{"formula": "gaseous Ru(hfac)3", "case": "from the crystal with space group P21/c, 4 formula units per primitive cell, hypothetical packing copied from the Cr analogue", "xc": "rev-vdW-DF2", "permanent dipole moment [D]": 0.16, "mean bond length ⟨d(Ru–O)⟩ [Å]": 1.993}
{"formula": "gaseous MoH(NHSi(OSiH3)3)Cp2", "xc": "ωB97X-D3(BJ)", "total dipole moment [D]": 4.83}
{"formula": "gaseous Rh(SiHF2)(CO)4", "xc": "ωB97X-D3(BJ)", "total dipole moment [D]": 2.87}
{"formula": "gaseous V(SiH2ClO)Cl4", "xc": "ωB97X-D3(BJ)", "total dipole moment [D]": 1.93}
{"formula": "gaseous VCl3(OSiMe3)", "case": "name: trichloro(trimethylsiloxo)vanadium", "xc": "ωB97M-V without VV10//ωB97X-D3(BJ)", "permanent dipole moment [D]": 3.98}
{"formula": "gaseous TiC10H24N2O4, the monomer of Ti2(dmae)4(C2H4O2)2 (C2H4O2 has SMILES [O-]CC[O-])", "case": "from the crystal with space group P-1, Z = 1 per primitive cell", "xc": "rev-vdW-DF2", "permanent dipole moment [D]": 2.55, "lowest harmonic frequency [cm-1]": 40}
{"formula": "gaseous Pt(CH3O)2(CO)2", "xc": "ωB97X-D3(BJ)", "total dipole moment [D]": 3.37}
{"formula": "gaseous Ru(cyclo[CHCHCHCHN])(NH2)", "xc": "ωB97X-D3(BJ)", "total dipole moment [D]": 1.82}
{"formula": "gaseous GeCl3NHN(CH3)2", "xc": "ωB97X-D3(BJ)", "total dipole moment [D]": 3.42}
{"formula": "gaseous MnCp(CO)(CNMe)", "case": "name: carbonyl(cyclopentadienyl)(methyl isocyanide)manganese", "xc": "ωB97M-V without VV10//ωB97X-D3(BJ)", "remark": "a ground state's spin is unsure", "permanent dipole moment [D]": 5.71}
{"formula": "gaseous ZrI4", "xc": "ωB97X-D3(BJ)", "total dipole moment [D]": 0.00}
{"formula": "gaseous triplet Ru(cymene)(SiH3)2", "case": "cymene: p-cymene", "xc": "ωB97X-D3(BJ)", "remark": "a species has a lower, rearranged form; a species is a high-lying triplet, not what would really form", "total dipole moment [D]": 6.73}
{"formula": "gaseous Cr(C13H15)2 (C13H15 has SMILES CC(C)(C)[c-]1ccc2ccccc21)", "case": "from the crystal with space group P21/c, 2 formula units per primitive cell", "xc": "rev-vdW-DF2", "permanent dipole moment [D]": 0.00, "lowest harmonic frequency [cm-1]": 18, "mean bond length ⟨d(Cr–C)⟩ [Å]": 2.298}
{"formula": "gaseous In(CH3)2(OH)", "xc": "ωB97X-D3(BJ)", "total dipole moment [D]": 2.50}
{"formula": "gaseous triplet IrH2(CH3O)(PF3)3", "xc": "ωB97X-D3(BJ)", "remark": "a species has a lower, rearranged form; a species is a high-lying triplet, not what would really form", "total dipole moment [D]": 2.56}
{"formula": "gaseous MoO2(OC6H5)(acac)", "case": "acac: acetylacetonate", "xc": "ωB97X-D3(BJ)", "total dipole moment [D]": 7.18}
{"formula": "gaseous Cu(dmae)2", "case": "name: bis(2-dimethylaminoethoxo)copper", "xc": "ωB97M-V without VV10//ωB97X-D3(BJ)", "permanent dipole moment [D]": 0.09}
{"formula": "gaseous MnCp(CO)(PH3)", "case": "name: carbonyl(cyclopentadienyl)(phosphine)manganese", "xc": "ωB97M-V without VV10//ωB97X-D3(BJ)", "remark": "a ground state's spin is unsure", "permanent dipole moment [D]": 3.34}